Simulation summary

With PBEsol, we obtain for the band of the bend of SiH bonded to three Si (the higher in wavenumber of 2 such; one mode per cell) at the reacting site after the step BH3(g) + H* → BH2* + H2(g) (at a surface Ge atom next to Si) on H:Si(001)-2×1 (2.4 nm² surface cell) (remark: not checked against measurements; the product may have lower forms) an infrared intensity (per cell, field normal to the surface) of 0.5 km/mol.

With a collision-limit estimate on r2SCAN-D4//PBE0-D3(BJ), we obtain for the gas-phase reaction MoF2Cl3 → MoF2Cl2 + Cl (remark: not checked against measurements) a log10 of an upper bound on the high-pressure rate constant in s⁻¹ (200 °C) of -10.7, a log10 of an upper bound on the high-pressure rate constant in s⁻¹ (300 °C) of -5.8 and a log10 of an upper bound on the high-pressure rate constant in s⁻¹ (400 °C) of -2.4.

With PBEsol on r2SCAN geometries, we obtain for vacancy-assisted Mn migration in ruthenium monoaluminide [#221] (on the Al sublattice, in a pair with one Al vacancy) (remark: the same calculation in r2SCAN missed its lab check; the vacancy wasn't relaxed in its final electronic state) an activation energy of diffusion at a fixed vacancy concentration of 4.21 eV.

With r2SCAN, we obtain for a Ga atom (bonded to 4 O; 3.00 Å from the defect) at an O vacancy holding two H (charge 0; as two H on metals; the missing O was bonded to 1 In and 2 Ga; nearest metals Ga at 1.8 Å, In at 2.1 Å, Ga at 2.5 Å, Zn at 3.3 Å and Ga at 3.4 Å) in amorphous In-Ga-Zn oxide (In:Ga:Zn = 2:3:1) (remark: not checked against measurements; a learned potential made the glass; with the core hole its sign may differ) an initial-state Ga 1s binding-energy shift (relative to its element's mean in the defect-free film) of 0.07 eV and an initial-state Ga 1s binding-energy shift (relative to the same atom without the defect) of 0.16 eV.

Calculations on one impact of a neutral 25 eV Cl atom on bare W(110) slab (perpendicular incidence, nominal impact point 0.1 Å from the topmost W, incidence axis 0.10 Å from W in the top layer and 1.48 Å from W 2.1 Å below that layer, T$_{s}$ = 0 K, depth zero at the host's topmost atom and increasing into the bulk) with r2SCAN molecular dynamics (remark: one trajectory, not a mean) yield a kinetic energy of the projectile (at 34.3 fs) of 15.21 eV and a kinetic energy of the projectile (at 41.3 fs) of 14.41 eV.

Calculations on the gas-phase dissociative ionization e⁻ + Zr(OMe)3(SMe) → Zr(OMe)2(SMe)⁺ + OCH3 + 2 e⁻ with ωB97M-V//ωB97X-D3(BJ) (remark: not checked against measurements) yield a thermochemical threshold energy at 0 K of 10.91 eV.

Calculations on the 180° domain boundary on (10-10) in wurtzite GaP (zigzag-type domain wall, IDB* configuration, strained biaxially by +3% transverse to the polar axis) with r2SCAN+rVV10 (remark: not checked against measurements; small changes of the gap are unreliable) yield a calculated band gap (of a single domain, on the supercell's k-mesh) of 1.2 eV, a calculated band gap (with the walls, on the supercell's k-mesh) of 1.1 eV, a valence band edge relative to a single domain's of 0.05 eV and a conduction band edge relative to a single domain's of 0.00 eV.

Calculations on the tetragonal P42/nmc phase of HfO$_{2}$ with Y (6.25% of cation sites) and Sc (6.25% of cation sites), charge-balanced by vacancies on 3.12% of the O sublattice (fully relaxed Hf$_{28}$Y$_{2}$Sc$_{2}$O$_{62}$ supercell, one special quasi-random structure) with HSE06 on r2SCAN+rVV10 geometries (remark: not checked against measurements; the tetragonal cell is distorted, and is tetragonal only on average) yield a highest filled level relative to the polar Pca21 phase's (aligned at the anions) of -0.11 eV and a lowest empty level relative to the polar Pca21 phase's (aligned at the anions) of 0.61 eV.

With r2SCAN, we obtain for a Zn atom (bonded to 5 O; 3.73 Å from the defect) at interstitial H (charge -1; as H on metal; nearest metals Zn at 1.7 Å, Zn at 1.7 Å, Zn at 2.6 Å, Zn at 2.6 Å and Zn at 2.7 Å) in amorphous InZnO_x (In/Zn = 1/3) (remark: such values missed their lab check; a learned potential made the glass; usually not the lowest form at this charge) a quadrupole coupling C_Q of ⁶⁷Zn of 8.9 MHz and a field-gradient asymmetry η of 0.48.

With r2SCAN+rVV10//rev-vdW-DF2, we obtain for an N,N'-dimethylacetamidinate (Me-amd) adlayer on Ni/Si-terminated NiSi(111) (1.16 nm² cell, Me-amd: N,N'-dimethylacetamidinate) (remark: not checked against measurements; a forced packing, past saturation) a mean formation energy per adsorbate (4.3 per nm², against CH4(g), NH3(g) and H2(g)) of 4.10 eV and a mean formation energy per adsorbate (5.2 per nm², against CH4(g), NH3(g) and H2(g)) of 4.79 eV.

With CCSD(T)//ωB97X-D3(BJ), we obtain for the gas-phase dissociative electron attachment e⁻ + AlH(NEtMe) → AlH + NEtMe⁻ (remark: not checked against measurements) a thermochemical threshold energy at 0 K of 1.84 eV.

With r2SCAN+rVV10, we obtain for the TMA precursor adsorbed on bare Ti(0001) (coverage 0.84 per nm², reacted: split into AlC3H7 (on Ti) and 2 × H (on Ti), 2 C-H bonds opened) (remark: this method missed its lab check; the slab's magnetism is unchecked; the slab's magnetism is probably much exaggerated; counts from the monomer, though the vapour can be largely dimers; other products may be lower) a reactive adsorption energy from the gas (negative if exothermic) of -4.44 eV.

With r2SCAN+rVV10, we obtain for a top La atom (originally bonded to 9 F) carrying 1 OH (the surface has 1 F fewer) on LaF3(0001) (1.33 nm² cell) a Bader charge of the La atom of 2.38 e, a total Bader charge of the ligands of -0.74 e, an outward displacement of the La atom of 0.00 Å, a length of the La atom's shortest bond to the surface of 2.42 Å and a number of the La atom's remaining bonds to the surface of 8.

With r2SCAN, we obtain for an O atom (bonded to 1 In and 3 Zn; 3.54 Å from the defect) at an O vacancy (charge +2; the missing O was bonded to 2 Ga and 1 Zn; nearest metals Zn at 1.8 Å, Ga at 2.2 Å, Ga at 2.3 Å, Zn at 2.9 Å and Zn at 3.4 Å) in InGaZnO$_{4}$ in the amorphous phase (remark: such values missed their lab check; a learned potential made the glass) a quadrupole coupling C_Q of ¹⁷O of 3.27 MHz and a field-gradient asymmetry η of 0.61.

Calculations on cleavage of the MoCl$_{4}$–H bond in gas-phase MoHCl$_{4}$ with PBE0-D3(BJ)//ωB97X-D3(BJ) (remark: not checked against measurements) yield a bond dissociation energy at 0 K of 1.23 eV.

With DD-RSH-CAM, we obtain for a La substitutional in cubic diamond (carbon) (remark: not converged with the cell's size; less sure for a partly filled d or f shell; a charge may not be stable; this method missed its lab check) a transition level above valence band (+2/+1) of 0.26 eV and a transition level below conduction band (+2/+1) of 5.30 eV.